Computed values

Calculations on corderoite (Hg3S2Cl2) (I213, #199) with r²SCAN yield a density-of-states mass of the electrons of 0.371 mₑ, an electron mass in the lightest direction of 0.379 mₑ, an electron mass in the heaviest direction of 0.379 mₑ, an electrons' distance to the next band at their edge of 0.88 eV, a density-of-states mass of the holes of 8.531 mₑ and a hole mass in the lightest direction of 2.605 mₑ. With HSE06, we obtain for LiKS (P4/nmm, #129) a computed band gap of 4.15 eV. Calculations on Sn12Pt4Ba (Im-3, #204) with a learned potential, quasi-harmonic to first order, on a structure that the potential relaxed and DFT didn't yield a thermal expansion along c at 300 K by a learned potential of 9.8 10⁻⁶/K. Calculations on AlMgS4 (P-1, #2) with r²SCAN yield a magnetic moment of 0.00 μB per atom.